## rutile SnO2(110) hydroxylated to 4.7 terminal OH and 4.7 bridging OH per nm², In atom (in CH4InO; bonded to O and C, and to 2 O of the surface) of the adsorbed product of the step O-InMe2* + H2O → O-InMe(OH)* + CH4 (earlier: InMe3 binds at O-H and loses Me as CH4), θ = 0.78 nm⁻²
r²SCAN ΔSCF on r²SCAN+rVV10 geometries results
remark: not checked against measurements; the product may have lower forms
core-level In 3d5/2 binding-energy shift (relative to In bonded to 3 C in gaseous InMe3): 0.15 eV
initial-state part of the In 3d5/2 shift (relative to In bonded to 3 C in gaseous InMe3): 1.09 eV
final-state (screening) part of the In 3d5/2 shift (relative to In bonded to 3 C in gaseous InMe3): -0.94 eV

## bare Pt(111), In atom (in CH3In; bonded to C, and to 3 Pt of the surface) of reacted InMe3 (split into CH3In (on Pt) and 2 × CH3 (on Pt)), coverage 0.94 per nm²
RPBE ΔSCF on r²SCAN+rVV10 geometries results
remark: not checked against measurements; other products may be lower
core-level In 3d5/2 binding-energy shift (relative to In bonded to 3 C in gaseous InMe3, after adding the adsorbate-free surface's work function): -0.96 eV

## pristine bixbyite-type In2O3(111), surface In atom (bonded to 5 O, and to Cl of the adsorbate; 0.9 Å below the adsorbate-free surface's top heavy atom; one of 2 alike) beside reacted BCl3 (split into BCl2 (on O) and Cl (on In)), θ = 0.56 nm⁻²
r²SCAN ΔSCF on r²SCAN+rVV10 geometries results
remark: its lab check passed, but had no case like this; other products may be lower
core-level In 3d5/2 binding-energy shift (relative to the substrate's own line): 0.29 eV
initial-state part of the In 3d5/2 shift (relative to the substrate's own line): 0.19 eV
final-state (screening) part of the In 3d5/2 shift (relative to the substrate's own line): 0.10 eV

## clean InAs(110) slab, surface In atom (bonded to 3 As, and to Cl of the adsorbate; 0.3 Å below the adsorbate-free surface's top heavy atom) beside the adsorbed product of the step MoO2Cl2 → MoO2Cl* + Cl*, θ = 0.64 nm⁻²
HSE06 ΔSCF on r²SCAN+rVV10 geometries results
remark: its lab check passed, but had no case like this; the product may have lower forms
core-level In 3d5/2 binding-energy shift (relative to the substrate's own line): 0.21 eV